Calculated properties

## ZnInGaSe3S (space group P1, No. 1), at 300 K
r2SCAN+rVV10 results
phonon frequency below which 50% of the heat is carried for a grain size of 100 nm: 46 1/cm
phonon frequency below which 90% of the heat is carried for a grain size of 100 nm: 80 1/cm

## Ba3Sr2CaO6 (space group C2/m, No. 12), at 300 K
r²SCAN results
phonon frequency below which 50% of the heat is carried for a grain size of 100 nm: 66 1/cm
phonon frequency below which 90% of the heat is carried for a grain size of 100 nm: 306 1/cm

## Ca2ZnAs2 (space group Cmc21, No. 36), at 600 K
r²SCAN results
phonon frequency below which 50% of the heat is carried for a grain size of 100 nm: 56 1/cm
phonon frequency below which 90% of the heat is carried for a grain size of 100 nm: 153 1/cm

## ZnBeTe2 (space group I-42d, No. 122), at 300 K
r2SCAN+rVV10 results
phonon frequency below which 50% of the heat is carried for a grain size of 100 nm: 62 1/cm
phonon frequency below which 90% of the heat is carried for a grain size of 100 nm: 123 1/cm

## BaCa2V2O8 (space group R-3, No. 148), at 600 K
r²SCAN results
phonon frequency below which 50% of the heat is carried for a grain size of 100 nm: 98 1/cm
phonon frequency below which 90% of the heat is carried for a grain size of 100 nm: 806 1/cm

## Mg2B24C (space group P-4n2, No. 118), at 300 K
r²SCAN results
phonon frequency below which 50% of the heat is carried for a grain size of 100 nm: 228 1/cm
phonon frequency below which 90% of the heat is carried for a grain size of 100 nm: 438 1/cm

## alpha-Zr2O(PO4)2, at 300 K
r²SCAN results
phonon frequency below which 50% of the heat is carried for a grain size of 100 nm: 79 1/cm
phonon frequency below which 90% of the heat is carried for a grain size of 100 nm: 201 1/cm

## SrCaSi (space group Pnma, No. 62), at 600 K
r²SCAN results
phonon frequency below which 50% of the heat is carried for a grain size of 100 nm: 54 1/cm
phonon frequency below which 90% of the heat is carried for a grain size of 100 nm: 176 1/cm

## NaDyS2 (space group R-3m), at 600 K
r²SCAN results
phonon frequency below which 50% of the heat is carried for a grain size of 100 nm: 74 1/cm
phonon frequency below which 90% of the heat is carried for a grain size of 100 nm: 143 1/cm

## Ba3LaBiS6 (space group R-3c, No. 167), at 600 K
r2SCAN+rVV10 results
phonon frequency below which 50% of the heat is carried for a grain size of 100 nm: 41 1/cm
phonon frequency below which 90% of the heat is carried for a grain size of 100 nm: 127 1/cm

## Ba2Y(CO3)2F3 (space group Pbcn), at 600 K
r²SCAN results
phonon frequency below which 50% of the heat is carried for a grain size of 100 nm: 45 1/cm
phonon frequency below which 90% of the heat is carried for a grain size of 100 nm: 121 1/cm

## Tb2GeB2O8 (space group Pbcn, No. 60), at 300 K
r²SCAN results
phonon frequency below which 50% of the heat is carried for a grain size of 100 nm: 77 1/cm
phonon frequency below which 90% of the heat is carried for a grain size of 100 nm: 330 1/cm

## KNaTiO3 (space group C2/c, No. 15), at 300 K
r²SCAN results
phonon frequency below which 50% of the heat is carried for a grain size of 100 nm: 83 1/cm
phonon frequency below which 90% of the heat is carried for a grain size of 100 nm: 461 1/cm

## GaTe (space group R3m, No. 160), at 300 K
r2SCAN+rVV10 results
phonon frequency below which 50% of the heat is carried for a grain size of 100 nm: 53 1/cm
phonon frequency below which 90% of the heat is carried for a grain size of 100 nm: 83 1/cm

## NaSr3SbO6 (space group R-3c), at 300 K
r²SCAN results
phonon frequency below which 50% of the heat is carried for a grain size of 100 nm: 78 1/cm
phonon frequency below which 90% of the heat is carried for a grain size of 100 nm: 208 1/cm

## SrPd3O6 (space group Cmmm), at 600 K
r²SCAN results
phonon frequency below which 50% of the heat is carried for a grain size of 100 nm: 113 1/cm
phonon frequency below which 90% of the heat is carried for a grain size of 100 nm: 368 1/cm

## Y2VO4(AsO4) (space group I-4m2, No. 119), at 300 K
r²SCAN results
phonon frequency below which 50% of the heat is carried for a grain size of 100 nm: 92 1/cm
phonon frequency below which 90% of the heat is carried for a grain size of 100 nm: 207 1/cm

## ScGaTeO6 (space group P-31c), at 600 K
r²SCAN results
phonon frequency below which 50% of the heat is carried for a grain size of 100 nm: 94 1/cm
phonon frequency below which 90% of the heat is carried for a grain size of 100 nm: 275 1/cm

## Ba2SrGa2As4 (space group C2/m, No. 12), at 600 K
r2SCAN+rVV10 results
phonon frequency below which 50% of the heat is carried for a grain size of 100 nm: 45 1/cm
phonon frequency below which 90% of the heat is carried for a grain size of 100 nm: 101 1/cm

## Ba2SrY2Cu2PtO10 (space group C2/m, No. 12), at 600 K
r²SCAN results
phonon frequency below which 50% of the heat is carried for a grain size of 100 nm: 72 1/cm
phonon frequency below which 90% of the heat is carried for a grain size of 100 nm: 353 1/cm

## Ba2Hf3S8 (space group C2/m, No. 12), at 300 K
r2SCAN+rVV10 results
phonon frequency below which 50% of the heat is carried for a grain size of 100 nm: 40 1/cm
phonon frequency below which 90% of the heat is carried for a grain size of 100 nm: 120 1/cm

## CsBeCrSe3 (space group Cmcm, No. 63), at 600 K
r2SCAN+rVV10 results
phonon frequency below which 50% of the heat is carried for a grain size of 100 nm: 74 1/cm
phonon frequency below which 90% of the heat is carried for a grain size of 100 nm: 161 1/cm

## Ba2SrCaSb2O (space group Immm, No. 71), at 300 K
r2SCAN+rVV10 results
phonon frequency below which 50% of the heat is carried for a grain size of 100 nm: 59 1/cm
phonon frequency below which 90% of the heat is carried for a grain size of 100 nm: 179 1/cm

## hexagonal Y2O3 (space group P-3m1, No. 164), at 600 K
r²SCAN results
phonon frequency below which 50% of the heat is carried for a grain size of 100 nm: 108 1/cm
phonon frequency below which 90% of the heat is carried for a grain size of 100 nm: 400 1/cm

## Cu2B2SeS3 (space group C2, No. 5), at 300 K
r²SCAN results
phonon frequency below which 50% of the heat is carried for a grain size of 100 nm: 67 1/cm
phonon frequency below which 90% of the heat is carried for a grain size of 100 nm: 203 1/cm

## Gd2SCl4 (space group C2/c, No. 15), at 300 K
r²SCAN results
phonon frequency below which 50% of the heat is carried for a grain size of 100 nm: 42 1/cm
phonon frequency below which 90% of the heat is carried for a grain size of 100 nm: 141 1/cm

## ZnGeTeO6 (space group P312, No. 149), at 300 K
r²SCAN results
phonon frequency below which 50% of the heat is carried for a grain size of 100 nm: 98 1/cm
phonon frequency below which 90% of the heat is carried for a grain size of 100 nm: 347 1/cm

## Ba2CoSbO6 (space group I4/mmm, No. 139), at 600 K
r2SCAN+U results
phonon frequency below which 50% of the heat is carried for a grain size of 100 nm: 89 1/cm
phonon frequency below which 90% of the heat is carried for a grain size of 100 nm: 317 1/cm

## MnPtAsO6 (space group C2/c, No. 15), at 600 K
r2SCAN+U results
phonon frequency below which 50% of the heat is carried for a grain size of 100 nm: 92 1/cm
phonon frequency below which 90% of the heat is carried for a grain size of 100 nm: 234 1/cm

## Nb2NiSe2S4 (space group C2/m, No. 12), at 600 K
r2SCAN+rVV10 results
phonon frequency below which 50% of the heat is carried for a grain size of 100 nm: 68 1/cm
phonon frequency below which 90% of the heat is carried for a grain size of 100 nm: 166 1/cm

## Na2ZnSiO4 (space group Pc, No. 7), at 300 K
r²SCAN results
phonon frequency below which 50% of the heat is carried for a grain size of 100 nm: 66 1/cm
phonon frequency below which 90% of the heat is carried for a grain size of 100 nm: 165 1/cm